First-principles data

A silicon–yttrium defect pair (Si<sub>Hf</sub>–Y<sub>Hf</sub>) in monoclinic HfO<sub>2</sub> [P2<sub>1</sub>/c] was studied in PBE0 (remark: the host may rearrange around Si_Hf–Y_Hf(+1)), where its E<sub>b</sub> for Si<sub>Hf</sub><sup>+1</sup> + Y<sub>Hf</sub><sup>0</sup> → (Si<sub>Hf</sub>–Y<sub>Hf</sub>)<sup>+1</sup> (isolated defects minus complex) equals 0.61 eV.